formula & system & functional & remark & outward kinetic energy left to the HfO2 once it has escaped (estimated after a recoil of 21.9 eV) [eV] & outward kinetic energy left to the HfO2 once it has escaped (estimated after a recoil of 26.53 eV) [eV] & outward kinetic energy left to the HfO2 once it has escaped (estimated after a recoil of 33.01 eV) [eV] \\
\hline
bare amorphous HfO2 & recoil ejection of Hf from the surface, Hf atom 1.85 Å below the topmost atom, with 5 Hf-O bonds to the surface, recoil along the outward surface normal, 1.19 nm² cell, 0 K & r2SCAN molecular dynamics & not checked against measurements; a learned potential made the glass & 2.06 & 4.83 & 8.23 \\